argutite (GeO₂), oxygen vacancy, charge +1, spin 1/2, about C2v symmetry, nucleus: Ge with 6 O at 1.87 to 1.91 Å, 3.42 Å from the atom with the most spin, mean of 4 alike by DFT-HSE06 (remark: this charge is never the stable one; the isotropic part lacks core polarization) => principal ⁷³Ge hyperfine value (smallest in size) -10.3 MHz, principal ⁷³Ge hyperfine value (middle in size) -10.4 MHz, principal ⁷³Ge hyperfine value (largest in size) -11.2 MHz
zinc-blende SiGe in F-43m, N on Si's site, an ordered alloy, charge 0, spin 1/2, about Td symmetry, nucleus: Ge with 4 Si at 2.40 to 2.41 Å, 8.05 Å from the atom with the most spin, mean of 12 alike by DFT-HSE06 (remark: rough, as it's sensitive to the k-mesh; the isotropic part lacks core polarization) => principal ⁷³Ge hyperfine value (smallest in size) -4.11 MHz, principal ⁷³Ge hyperfine value (middle in size) -4.26 MHz, principal ⁷³Ge hyperfine value (largest in size) -4.48 MHz
diamond-cubic Ge, vacancy, at the measured lattice, charge -2, spin 1, about C3v symmetry, nucleus: Ge with 4 Ge at 2.45 to 2.47 Å, 4.27 Å from the atom with the most spin, mean of 6 alike by DFT-HSE06 (remark: the ground state is unsure; probably depends on the cell's size; sensitive to the k-mesh; the isotropic part lacks core polarization) => principal ⁷³Ge hyperfine value (smallest in size) -2.40 MHz, principal ⁷³Ge hyperfine value (middle in size) -2.51 MHz, principal ⁷³Ge hyperfine value (largest in size) -5.75 MHz
c-In₂O₃, fluorine interstitial next to a germanium substitutional on indium, charge +1, spin 1/2, on the In site with 6 O at a mean 2.18 Å, about C1 symmetry, nucleus: Ge with 6 O at 1.86 to 2.00 Å, part of the defect, 1.89 Å from the atom with the most spin by DFT-HSE06 (remark: a lower, rearranged state exists; the isotropic part lacks core polarization) => principal ⁷³Ge hyperfine value (smallest in size) 14.4 MHz, principal ⁷³Ge hyperfine value (middle in size) 14.9 MHz, principal ⁷³Ge hyperfine value (largest in size) 15.9 MHz
diamond cubic Si, germanium interstitial, charge +1, spin 1/2, about C3v symmetry, nucleus: Ge with 7 Si at 2.46 to 2.71 Å, part of the defect and with the most spin by DFT-HSE06 (remark: this charge is never the stable one; probably depends on the cell's size; the isotropic part lacks core polarization) => principal ⁷³Ge hyperfine value (smallest in size) 6.31 MHz, principal ⁷³Ge hyperfine value (middle in size) 6.31 MHz, principal ⁷³Ge hyperfine value (largest in size) -26.1 MHz